Computed values

- AgSbH2F8 (P-1): r2SCAN+rVV10 shifted to the HSE06 gap direct-transition absorption onset at α = 1 × 10⁴ cm⁻¹ 5.51 eV, calculated absorption onset relative to the band gap 1.02 eV, direct-transition absorption onset at α = 10 × 10⁴ cm⁻¹ 8.00 eV, absorption coefficient at 589 nm from direct transitions 0.00 per μm, maximum theoretical PV efficiency for a 0.5-micrometer-thick absorber (direct absorption only) 0.0 %
- InHf2(PO4)3 (R-3c): r2SCAN shifted to the HSE06 gap direct-transition absorption onset at α = 1 × 10⁴ cm⁻¹ 5.59 eV, calculated absorption onset relative to the band gap 0.00 eV, direct-transition absorption onset at α = 10 × 10⁴ cm⁻¹ 5.63 eV, absorption coefficient at 589 nm from direct transitions 0.00 per μm, maximum theoretical PV efficiency for a 0.5-micrometer-thick absorber (direct absorption only) 0.0 %
- ZnPtTeO6 (P-31c): r2SCAN shifted to the HSE06 gap direct-transition absorption onset at α = 1 × 10⁴ cm⁻¹ 4.04 eV, calculated absorption onset relative to the band gap 0.72 eV, direct-transition absorption onset at α = 10 × 10⁴ cm⁻¹ 4.36 eV, absorption coefficient at 589 nm from direct transitions 0.00 per μm, maximum theoretical PV efficiency for a 0.5-micrometer-thick absorber (direct absorption only) 0.0 %
- KNa3Al4Ge4O16 (P21): r2SCAN shifted to the HSE06 gap direct-transition absorption onset at α = 1 × 10⁴ cm⁻¹ 6.31 eV, calculated absorption onset relative to the band gap 0.54 eV, direct-transition absorption onset at α = 10 × 10⁴ cm⁻¹ 6.81 eV, absorption coefficient at 589 nm from direct transitions 0.00 per μm, maximum theoretical PV efficiency for a 0.5-micrometer-thick absorber (direct absorption only) 0.0 %
- YSCl (Pmmn): r2SCAN+rVV10 shifted to the HSE06 gap direct-transition absorption onset at α = 1 × 10⁴ cm⁻¹ 4.37 eV, calculated absorption onset relative to the band gap 0.46 eV, direct-transition absorption onset at α = 10 × 10⁴ cm⁻¹ 4.46 eV, absorption coefficient at 589 nm from direct transitions 0.00 per μm, maximum theoretical PV efficiency for a 0.5-micrometer-thick absorber (direct absorption only) 0.0 %
- kröhnkite-type Na2Cd(SeO4)2·2H2O: r2SCAN shifted to the HSE06 gap direct-transition absorption onset at α = 1 × 10⁴ cm⁻¹ 6.00 eV, calculated absorption onset relative to the band gap 0.86 eV, direct-transition absorption onset at α = 10 × 10⁴ cm⁻¹ 6.51 eV, absorption coefficient at 589 nm from direct transitions 0.00 per μm, maximum theoretical PV efficiency for a 0.5-micrometer-thick absorber (direct absorption only) 0.0 %
- Sr2InUO6 (P21/c): r2SCAN+U shifted to the HSE06 gap direct-transition absorption onset at α = 1 × 10⁴ cm⁻¹ 5.45 eV, calculated absorption onset relative to the band gap 1.55 eV, direct-transition absorption onset at α = 10 × 10⁴ cm⁻¹ 5.78 eV, absorption coefficient at 589 nm from direct transitions 0.00 per μm, maximum theoretical PV efficiency for a 0.5-micrometer-thick absorber (direct absorption only) 0.0 %
- CrSn2F11 (Iba2): r2SCAN+U shifted to the HSE06 gap direct-transition absorption onset at α = 1 × 10⁴ cm⁻¹ 4.52 eV, calculated absorption onset relative to the band gap 0.20 eV, direct-transition absorption onset at α = 10 × 10⁴ cm⁻¹ 6.91 eV, absorption coefficient at 589 nm from direct transitions 0.00 per μm, maximum theoretical PV efficiency for a 0.5-micrometer-thick absorber (direct absorption only) 0.0 %
- GdFeTeO6 (P-31c): r2SCAN+U shifted to the HSE06 gap direct-transition absorption onset at α = 1 × 10⁴ cm⁻¹ 3.91 eV, calculated absorption onset relative to the band gap 0.06 eV, direct-transition absorption onset at α = 10 × 10⁴ cm⁻¹ 4.64 eV, absorption coefficient at 589 nm from direct transitions 0.00 per μm, maximum theoretical PV efficiency for a 0.5-micrometer-thick absorber (direct absorption only) 0.1 %
- AgNbO3 (Pbcm): r2SCAN shifted to the HSE06 gap direct-transition absorption onset at α = 1 × 10⁴ cm⁻¹ 3.24 eV, calculated absorption onset relative to the band gap 0.09 eV, direct-transition absorption onset at α = 10 × 10⁴ cm⁻¹ 3.79 eV, absorption coefficient at 589 nm from direct transitions 0.00 per μm, maximum theoretical PV efficiency for a 0.5-micrometer-thick absorber (direct absorption only) 2.5 %
- RbH2PO3S (Cm): r2SCAN shifted to the HSE06 gap direct-transition absorption onset at α = 1 × 10⁴ cm⁻¹ 6.03 eV, calculated absorption onset relative to the band gap 0.11 eV, direct-transition absorption onset at α = 10 × 10⁴ cm⁻¹ 6.94 eV, absorption coefficient at 589 nm from direct transitions 0.00 per μm, maximum theoretical PV efficiency for a 0.5-micrometer-thick absorber (direct absorption only) 0.0 %
- Nd3NiAlS7 (P63): r2SCAN shifted to the HSE06 gap (remark: 4f levels left out) direct-transition absorption onset at α = 1 × 10⁴ cm⁻¹ 3.02 eV, calculated absorption onset relative to the band gap 0.10 eV, direct-transition absorption onset at α = 10 × 10⁴ cm⁻¹ 3.12 eV, absorption coefficient at 589 nm from direct transitions 0.00 per μm, maximum theoretical PV efficiency for a 0.5-micrometer-thick absorber (direct absorption only) 4.0 %